Simulation summary

When NiHfScSi$_{2}$ (C2/m) is calculated with r2SCAN, the electrons per atom (filled shells, Sc 3d) is 2.0, the band centre from the Fermi level (filled shells, Sc 3d) is -2.26 eV, the electrons per atom (filled shells, Hf 5d) is 3.2, the band centre from the Fermi level (filled shells, Hf 5d) is -2.14 eV, the electrons per atom (filled shells, Ni 3d) is 8.9 and the band centre from the Fermi level (filled shells, Ni 3d) is -2.40 eV.

When OsK$_{2}$NCl$_{5}$ (Pnma) is calculated with r2SCAN, the energy of formation is -1.2 eV per atom.

We ran r2SCAN on LaZn3Ga4 (P4/mmm) and found that its shear modulus is 45.9 GPa, its Young's modulus is 115 GPa, its Poisson ratio is 0.25, its density is 6.80 g/cm³, its hydrostatic bulk modulus is 76.2 GPa and its universal anisotropy index is 0.15.

When Ca3Au2Si3 (Cmcm) is calculated with r2SCAN, the mean Bader basin volume (Ca) is 14.0 Å³, the mean Bader basin volume (Au) is 29.4 Å³ and the mean Bader basin volume (Si) is 25.4 Å³.

When InAuCa (Pnma) is calculated with r2SCAN, the mean Bader basin volume (Ca) is 14.6 Å³, the mean Bader basin volume (Au) is 32.2 Å³ and the mean Bader basin volume (In) is 24.9 Å³.

We ran r2SCAN on GaCo$_{8}$Fe$_{4}$Si$_{3}$ (R-3m) and found that its electrons per atom (filled shells, Ga 4p) is 2.9, its band centre from the Fermi level (filled shells, Ga 4p) is -4.35 eV, its electrons per atom (filled shells, Si 3p) is 3.3 and its band centre from the Fermi level (filled shells, Si 3p) is -5.09 eV.

When Al$_{12}$Tc (Im-3) is calculated with r2SCAN, the electrons per atom (filled shells, Tc 4d) is 6.5, the band centre from the Fermi level (filled shells, Tc 4d) is -2.61 eV, the electrons per atom (filled shells, Al 3p) is 2.1 and the band centre from the Fermi level (filled shells, Al 3p) is -4.12 eV.

We ran r2SCAN on SRO (Cmmm) and found that its mean Bader charge (Sr) is 1.62 e, its mean Bader charge (Ru) is 1.76 e and its mean Bader charge (O) is -1.13 e.